Computed values

PBEsol predicts that Ti$_{6}$AgSn$_{2}$ (P$\bar{6}$2m, no. 189) has an E$_{f}$ of -0.2 eV atom⁻¹.
OFR2 predicts that NbV3O10 (Pm) (remark: doubtful: it includes the strain energy of another functional's geometry) has an E$_{f}$ of -2.5 eV atom⁻¹.
PET-OMat-S (machine-learned potential) predicts that Zr2Ir3Ga2 (R-3m) has an E$_{f}$ of -0.7 eV atom⁻¹.
PBEsol predicts that Sc$_{2}$HfIr$_{2}$ (P$\bar{3}$m1, no. 164) has an E$_{f}$ of -0.8 eV atom⁻¹.
PBEsol predicts that ScGeS (P4/nmm) has an E$_{f}$ of -1.3 eV atom⁻¹.
HSE06 gives GaAl$_{5}$N$_{3}$P$_{3}$ (P3m1, no. 156) (remark: doubtful: it includes the strain energy of another functional's geometry) an E$_{f}$ of -0.7 eV atom⁻¹.
HSE06 predicts that MgTaPt$_{2}$ (P4/mmm, no. 123) (remark: doubtful: it includes the strain energy of another functional's geometry) has an E$_{f}$ of -0.9 eV atom⁻¹.
optPBE-vdW predicts that In$_{2}$Te$_{2}$BrI (Cm, no. 8) has an E$_{f}$ of -0.6 eV atom⁻¹.
r2SCAN gives Rb$_{4}$HCl$_{3}$ (Pm$\bar{3}$m, no. 221) an E$_{f}$ of -1.7 eV atom⁻¹.
LDA gives YTiBr$_{2}$Cl$_{4}$ (P1, no. 1) (remark: doubtful: it includes the strain energy of another functional's geometry) an E$_{f}$ of -2.0 eV atom⁻¹.
r²SCAN+SOC gives Cu$_{4}$TiTe$_{2}$S$_{2}$ (Fmm2, no. 42) an E$_{f}$ of -0.5 eV atom⁻¹.
mBEEF gives Pt$_{3}$Cu$_{2}$ (R$\bar{3}$m, no. 166) an E$_{f}$ of -0.2 eV atom⁻¹.